Simulation summary

crystal; case; method; remark; result
H-terminated Si(100)-(2×1) (one H per dimer atom); etch step H2O2(g) → H2O (near the surface, with no covalent bond to it) + O (on the site's neighbour Si and the site's own Si), with the surface's Si-Si (the named bond) parted (the first reaction of H2O2 near the Si-Si back bond of (*Si)2(*SiH)Si(OH)), 1.18 nm² surface cell; transition-state theory on rev-vdW-DF2//r2SCAN+rVV10; "r2SCAN+rVV10 missed its lab check on barriers; a lower path may exist; another bond may react more easily"; "log10 of the reaction rate per free site in s⁻¹ from the gas phase at 1 Torr and 25 °C -1.6; log10 of the reaction rate per free site in s⁻¹ from the gas phase at 1 Torr and 250 °C -0.2; log10 of the reaction rate per free site in s⁻¹ from the gas phase at 1 Torr and 600 °C 0.7; log10 of the rate constant in s⁻¹ for passage from the adsorbed state through the TS at 25 °C 2.3; log10 of the rate constant in s⁻¹ for passage from the adsorbed state through the TS at 250 °C 6.6; log10 of the rate constant in s⁻¹ for passage from the adsorbed state through the TS at 600 °C 9.0"
low-quartz SiO2 (0001) surface covered with geminal silanols at 9.7 OH groups per nm²; "etch step (*O)SiF3 + ClF3(g) → *OClF2 + SiF4(g) (ClF3 breaking the last Si-O back bond; once the site has reacted with 1 HF), 1.44 nm² surface cell"; transition-state theory on RPBE//r2SCAN+rVV10; "r2SCAN+rVV10 missed its lab check on barriers; a lower path may exist"; "log10 of the reaction rate per free site in s⁻¹ from the gas phase at 1 Torr and 25 °C -35.9; log10 of the reaction rate per free site in s⁻¹ from the gas phase at 1 Torr and 250 °C -20.7; log10 of the reaction rate per free site in s⁻¹ from the gas phase at 1 Torr and 600 °C -12.4"
clean Ge(001)-(2×1); reaction Si2H6(g) → Si2H5* + H* (dissociative adsorption) at neighbouring atoms of two dimers in one row (bare Ge and bare Ge), 2.56 nm² surface cell; transition-state theory on RPBE//r2SCAN+rVV10; r2SCAN+rVV10 missed its lab check on barriers; "log10 of the reaction rate per free site in s⁻¹ from the gas at 1 Torr and 300 °C -5.6; log10 of the reaction rate per free site in s⁻¹ from the gas at 1 Torr and 400 °C -4.6; log10 of the reaction rate per free site in s⁻¹ from the gas at 1 Torr and 500 °C -3.9"
(0001) surface of β-Si3N4 terminated by F (6.0 nm⁻²) and NH (6.0 nm⁻²); "etch step (*N)SiF3 + HF(g) → *NH + SiF4(g) (HF breaking the last Si-N back bond; once the site has reacted with 2 HF), 1.50 nm² surface cell"; transition-state theory on HSE06-D3(BJ)//r2SCAN+rVV10 with a ωB97M-V cluster correction; r2SCAN+rVV10 missed its lab check on barriers; "log10 of the reaction rate per free site in s⁻¹ from the gas phase at 1 Torr and 25 °C -13.7; log10 of the reaction rate per free site in s⁻¹ from the gas phase at 1 Torr and 250 °C -6.9; log10 of the reaction rate per free site in s⁻¹ from the gas phase at 1 Torr and 600 °C -3.2; log10 of the rate constant in s⁻¹ for passage from the adsorbed state through the TS at 25 °C -8.9; log10 of the rate constant in s⁻¹ for passage from the adsorbed state through the TS at 250 °C -0.3; log10 of the rate constant in s⁻¹ for passage from the adsorbed state through the TS at 600 °C 4.3"